crystal  space group  system  method  remark  interaction energy of the pair (negative for attraction) [eV]
Mg4Al7Ge  C2  far pair  HISS  doubtful: it includes the strain energy of another functional's geometry  -0.133
Nb2Ta4Si2C7P  No. 6  dopants close together  r2SCAN meta-GGA  doubtful: the cells may differ in a second way, such as a distortion that only some of them made, so their differences needn't come from the stated change  -3.440
Hg7ZnAsTe7  Cm  far pair  PET-MAD-S 1.6 (machine-learned potential)  doubtful: the cell, or its vacuum, may be too small for this result  0.097
titanium rhodium aluminum carbide (Ti7RhAl4C4)  No. 39  long dopant–dopant distance  HSE06 hybrid DFT  doubtful: it includes the strain energy of another functional's geometry  0.143
Pd2Au16In9 intermetallic  No. 8  middle dopant–dopant configuration  GGA-PBEsol  doubtful: the cells may differ in a second way, such as a distortion that only some of them made, so their differences needn't come from the stated change  -0.049
YZr5Ti6Ir6  P-1  far pair  HSE06 hybrid DFT  doubtful: it includes the strain energy of another functional's geometry  0.026
Hf13Re2Te10  C2/m  middle pair  DFT-LDA  doubtful: it includes the strain energy of another functional's geometry  0.400
Zn2Pt19Ag15 intermetallic  No. 8  middle dopant–dopant configuration  r2SCAN+SOC  doubtful: it includes the strain energy of another functional's geometry  -0.135
MnMg11B4N12  No. 139  middle dopant–dopant configuration  revPBE0  doubtful: it includes the strain energy of another functional's geometry  0.078
InSc6YSiN7  No. 2  middle dopant–dopant configuration  r2SCAN+D3(BJ)-ATM  doubtful: it includes the strain energy of another functional's geometry  -0.660
Li2Ni13Au5  P1  close pair  HSE12s  doubtful: it includes the strain energy of another functional's geometry  3.324
Zr3Ca3Te3S2O16  No. 1  middle dopant–dopant configuration  vdW-DF3-opt1  doubtful: it includes the strain energy of another functional's geometry  -0.095
AlGe13C2  No. 8  middle dopant–dopant configuration  HSE12s  doubtful: it includes the strain energy of another functional's geometry  -0.001
Ca2Co4Ga5Ge  Cm  middle pair  PET-MAD-S 1.6 (machine-learned potential)  -  -0.185
VIn15 intermetallic  No. 42  middle dopant–dopant configuration  r2SCAN meta-GGA  doubtful: the cell, or its vacuum, may be too small for this result  -0.218
zinc iron selenide (Zn25Fe2Se27)  No. 160  long dopant–dopant distance  GGA-PBEsol  doubtful: the cells may differ in a second way, such as a distortion that only some of them made, so their differences needn't come from the stated change  -0.032
Sc4ZnPt7 intermetallic  No. 5  long dopant–dopant distance  GGA-PBEsol  doubtful  0.266
yttrium indium phosphide (YIn7P8)  No. 123  long dopant–dopant distance  r2SCAN+SOC  doubtful  -0.012
Bi3Sb3O3AsS5  Cm  far pair  r2SCAN+D4  doubtful: the cells may differ in a second way, such as a distortion that only some of them made, so their differences needn't come from the stated change  1.057
In8MgSe7  Cm  close pair  r2SCAN+rVV10  doubtful  -1.272
Mg4MnNi7 intermetallic  No. 10  long dopant–dopant distance  HSE06 hybrid DFT  doubtful: it includes the strain energy of another functional's geometry  2.093
strontium molybdenum carbide (SrMo8C9)  No. 9  middle dopant–dopant configuration  r2SCAN-L  doubtful: it includes the strain energy of another functional's geometry  -0.512
chromium lithium silicide (Cr9Li2Si16)  No. 1  dopants close together  SevenNet-l3i5+D3(BJ) (machine-learned potential)  -  0.346
Ag3ScAs2O7N  No. 8  dopants close together  r2SCAN meta-GGA  doubtful: the reference from which the result counts may be unsound  -0.556
In4S5Br  -  sheet, close pair  TM  doubtful: it includes the strain energy of another functional's geometry  -0.289
Zr2Rh25 intermetallic  No. 139  middle dopant–dopant configuration  GGA-PBEsol  doubtful  0.004
hafnium titanium zinc nitride (HfTi7Zn4N4)  No. 164  middle dopant–dopant configuration  HSE06 hybrid DFT  doubtful: it includes the strain energy of another functional's geometry  -0.023
Pd11SiIn4  No. 5  long dopant–dopant distance  r2SCAN meta-GGA  doubtful  -0.205
Ta3Mo3S5NSe6  -  sheet, close pair  DFT-LDA  doubtful: it includes the strain energy of another functional's geometry  -0.581
Ge7SbSSe6Te  No. 1  dopants close together  TM  doubtful: it includes the strain energy of another functional's geometry  -0.102
Fe8Al5ZnGe2  I4mm  middle pair  MACE-MPA-0 (machine-learned potential)  -  -0.144
Hg2Zn6Se5STe2  P1  close pair  r2SCAN meta-GGA  doubtful: the reference from which the result counts may be unsound  -0.091